r²SCAN + Boltzmann transport predicts that cubic Pd3In (space group Pm-3m, No. 221) (remark: this method missed its lab check) has a phonon-limited electron mean free path at 295 K, calculated as ρλ divided by the phonon-limited resistivity of 10.0 nm and a current-weighted electron mean free path at 295 K of 13.0 nm.

PBEsol + Boltzmann transport predicts that PtIn2 (space group Fm-3m) (remark: the same calculation in r2SCAN missed its lab check) has a phonon-limited electron mean free path at 295 K, calculated as ρλ divided by the phonon-limited resistivity of 16.9 nm and a current-weighted electron mean free path at 295 K of 17.8 nm.

RPBE + Boltzmann transport predicts that V2GaC (space group P63/mmc) (remark: the same calculation in r2SCAN missed its lab check) has a phonon-limited electron mean free path at 295 K along the a axis, calculated as ρλ divided by the phonon-limited resistivity of 5.99 nm, a λ_c at 295 K, electron mean free path from (ρλ)_c/ρ_ph,c of 4.98 nm, a current-weighted electron mean free path along the a axis at 295 K of 6.49 nm and an electron mean free path along [001], weighted by contribution to the current, at 295 K of 5.38 nm.

r²SCAN + SOC + Boltzmann transport gives half-Heusler MgNiBi (space group F-43m, No. 216) (remark: the same calculation in r2SCAN missed its lab check) a phonon-limited electron mean free path at 295 K, calculated as ρλ divided by the phonon-limited resistivity of 10.7 nm and a current-weighted electron mean free path at 295 K of 11.2 nm.